Simulation summary

OH/NH-terminated β-Si3N4(0001) (6.0/6.0 per nm²) after swapping 6.0 OH per nm² for Cl, reaction OH(surface) + HCl(g) → Cl(surface) + H2O(g), lateral cell area of 1.50 nm² | rev-vdW-DF2//r2SCAN+rVV10 (remark: not checked against measurements; the starting surface has a lower form) | mean differential reaction energy over the range from zero to this coverage: 0.23 eV | mean differential reaction energy over the coverage step from 4.0 per nm² to this coverage: 0.23 eV
(111)-oriented bixbyite In2O3 with 1.7 oxygen atoms per nm² of its clean surface exchanged for fluorine at 2 F per O, reaction O(surface) + F2(g) → 2 F(surface) + 1/2 O2(g), lateral cell area of 1.78 nm² | RPBE//r2SCAN+rVV10 (remark: not checked against measurements) | mean differential reaction energy over the range from zero to this coverage: -4.73 eV
clean AlN(10-10) surface after uptake of 6.5 F atoms/nm², reaction HF(g) → F(surface) + 1/2 H2(g), lateral cell area of 0.93 nm² | RPBE//r2SCAN+rVV10 (remark: not checked against measurements; a rebuilt layer, which a real surface needn't reach) | mean differential reaction energy over the range from zero to this coverage: -1.31 eV
fluorinated (111) surface of MgO bearing 13.1 bridging F per nm², following replacement of 1.1 O per nm² by 2 F apiece, reaction O(surface) + 2 HF(g) → 2 F(surface) + H2O(g), lateral cell area of 0.92 nm² | RPBE//r2SCAN+rVV10 (remark: not checked against measurements; a rebuilt layer, which a real surface needn't reach) | mean differential reaction energy over the range from zero to this coverage: -0.49 eV
initially clean anatase TiO2(101) after adsorption of 0.9 HBr/nm², reaction HBr(g) → HBr(surface, split or whole), lateral cell area of 1.16 nm² | r2SCAN+rVV10 (remark: not checked against measurements) | mean differential reaction energy over the range from zero to this coverage: -1.14 eV
HBr-treated amorphous HfO2 (bare before treatment, 7.5 HBr/nm² adsorbed), reaction HBr(g) → HBr(surface, split or whole), lateral cell area of 1.20 nm² | r2SCAN+rVV10 (remark: not checked against measurements; a rebuilt layer, which a real surface needn't reach; one patch of a glass that a learned potential made) | mean differential reaction energy over the range from zero to this coverage: -1.37 eV | mean differential reaction energy over the coverage step from 5.0 per nm² to this coverage: -0.79 eV
clean TiN(100) surface after uptake of 11.2 Cl atoms/nm², reaction 1/2 Cl2(g) → Cl(surface), lateral cell area of 0.71 nm² | RPBE//r2SCAN+rVV10 (remark: not checked against measurements; a rebuilt layer, which a real surface needn't reach) | mean differential reaction energy over the range from zero to this coverage: -1.38 eV | mean differential reaction energy over the coverage step from 8.4 per nm² to this coverage: -0.62 eV
α-cristobalite SiO2(101) bearing 4.9 single silanols per nm², after substitution of 0.6 OH per nm² by Cl, reaction OH(surface) + 1/2 Cl2(g) → Cl(surface) + 1/2 O2(g) + 1/2 H2(g), lateral cell area of 1.63 nm² | RPBE//r2SCAN+rVV10 (remark: not checked against measurements) | mean differential reaction energy over the range from zero to this coverage: 1.58 eV
rearranged form of bare β-Ga2O3(010), after replacing 0.7 O per nm² by 2 F each, reaction O(surface) + 2 HF(g) → 2 F(surface) + H2O(g), 1.37 nm² cell | rev-vdW-DF2//r2SCAN+rVV10 (remark: not checked against measurements; a rebuilt layer, which a real surface needn't reach) | mean differential reaction energy over the range from zero to this coverage: -2.02 eV
4H-SiC(0001), with one H on each top Si atom, after adsorbing 1.0 O per nm², reaction O(g) → O(surface), lateral cell area of 0.98 nm² | RPBE//r2SCAN+rVV10 (remark: r2SCAN+rVV10 missed its lab check on metals; on the hexagonally stacked one of this polytype's two terraces) | mean differential reaction energy over the range from zero to this coverage: -5.86 eV
S/Cu(110) with 2.8 S atoms nm⁻² adsorbed on the originally clean surface, reaction 1/2 S2(g) → S(surface), lateral cell area of 0.72 nm² | r2SCAN+rVV10 (remark: this method missed its lab check) | mean differential reaction energy over the range from zero to this coverage: -2.79 eV | mean differential reaction energy over the coverage step from 1.4 per nm² to this coverage: -2.81 eV
initially bare Al(111), after adsorbing 7.3 S per nm², reaction H2S(g) → S(surface) + H2(g), 0.83 nm² cell | rev-vdW-DF2//r2SCAN+rVV10 (remark: r2SCAN+rVV10 missed its lab check; a rebuilt layer, which a real surface needn't reach) | mean differential reaction energy over the range from zero to this coverage: -1.73 eV
N/Ru(0001) with 4.0 N atoms nm⁻² adsorbed on the originally clean surface, reaction NH3(g) → N(surface) + 3/2 H2(g), lateral cell area of 0.76 nm² | RPBE//r2SCAN+rVV10 (remark: r2SCAN+rVV10 missed its lab check) | mean differential reaction energy over the range from zero to this coverage: 0.18 eV
Ir(111), with a quarter layer of O in fcc hollows (2×2), after adsorbing 15.7 Cl per nm², reaction HCl(g) → Cl(surface) + 1/2 H2(g), lateral cell area of 1.02 nm² | rev-vdW-DF2//r2SCAN+rVV10 (remark: r2SCAN+rVV10 missed its lab check; a rebuilt layer, which a real surface needn't reach) | mean differential reaction energy over the range from zero to this coverage: 0.05 eV
monolayer MoS2 with 0.7 × 10¹⁴ cm⁻² of adsorbed oxygen, reaction O(g) → O(surface), lateral cell area of 1.40 nm² | HSE06//r2SCAN+rVV10 (remark: not checked against measurements) | mean differential reaction energy over the range from zero to this coverage: -3.05 eV
initially bare monoclinic ZrO2(-111), after adsorbing 0.8 HBr per nm², reaction HBr(g) → HBr(surface, split or whole), 1.33 nm² cell | RPBE//r2SCAN+rVV10 (remark: not checked against measurements) | mean differential reaction energy over the range from zero to this coverage: -1.23 eV
N/Mo(110) with 10.7 N atoms nm⁻² adsorbed on the originally clean surface, reaction N(g) → N(surface), lateral cell area of 0.84 nm² | rev-vdW-DF2//r2SCAN+rVV10 (remark: r2SCAN+rVV10 missed its lab check; a rebuilt layer, which a real surface needn't reach) | mean differential reaction energy over the range from zero to this coverage: -6.68 eV
rearranged OH-terminated amorphous InGaZnO4 with 6.9 OH/nm² replaced by Cl, reaction OH(surface) + 1/2 Cl2(g) → Cl(surface) + 1/2 O2(g) + 1/2 H2(g), lateral cell area of 1.16 nm² | RPBE//r2SCAN+rVV10 (remark: not checked against measurements; a rebuilt layer, which a real surface needn't reach; one patch of a glass that a learned potential made) | mean differential reaction energy over the range from zero to this coverage: 1.17 eV
Si(100)-(2×1), with one H on each dimer atom, after replacing 5.1 H per nm² by F, reaction H(surface) + HF(g) → F(surface) + H2(g), 1.18 nm² cell | HSE06//r2SCAN+rVV10 (remark: r2SCAN+rVV10 missed its lab check on metals) | mean differential reaction energy over the range from zero to this coverage: -0.80 eV | mean differential reaction energy over the coverage step from 3.4 per nm² to this coverage: -0.76 eV
Si0.5Ge0.5(100)-(2×1), with one Cl on each dimer atom, after replacing 6.5 Cl per nm² by F, reaction Cl(surface) + HF(g) → F(surface) + HCl(g), 1.23 nm² cell | RPBE//r2SCAN+rVV10 (remark: r2SCAN+rVV10 missed its lab check on metals; a rebuilt layer, which a real surface needn't reach; one random arrangement of the alloy) | mean differential reaction energy over the range from zero to this coverage: -0.22 eV | mean differential reaction energy over the coverage step from 4.9 per nm² to this coverage: -0.22 eV
initially bare NiAl(110), after adsorbing 13.0 I per nm², reaction HI(g) → I(surface) + 1/2 H2(g), 0.92 nm² cell | rev-vdW-DF2//r2SCAN+rVV10 (remark: r2SCAN+rVV10 missed its lab check; a rebuilt layer, which a real surface needn't reach) | mean differential reaction energy over the range from zero to this coverage: -0.78 eV
hydroxylated (0001) face of hexagonal-phase La2O3 in a rearranged configuration with OH, after exchanging 2.5 OH per square nanometer for bromine, reaction OH(surface) + 1/2 Br2(g) → Br(surface) + 1/2 O2(g) + 1/2 H2(g), lateral cell area of 1.20 nm² | rev-vdW-DF2//r2SCAN+rVV10 (remark: not checked against measurements; a rebuilt layer, which a real surface needn't reach) | mean differential reaction energy over the range from zero to this coverage: 0.86 eV
rearranged OH-terminated amorphous Al2O3 with 5.4 OH/nm² replaced by Br, reaction OH(surface) + 1/2 Br2(g) → Br(surface) + 1/2 O2(g) + 1/2 H2(g), lateral cell area of 1.11 nm² | r2SCAN+rVV10 (remark: not checked against measurements; a rebuilt layer, which a real surface needn't reach; one patch of a glass that a learned potential made) | mean differential reaction energy over the range from zero to this coverage: 2.02 eV
initially bare InP(110), after adsorbing 0.7 HF per nm², reaction HF(g) → HF(surface, split or whole), 1.47 nm² cell | rev-vdW-DF2//r2SCAN+rVV10 (remark: r2SCAN+rVV10 missed its lab check on metals) | mean differential reaction energy over the range from zero to this coverage: -0.81 eV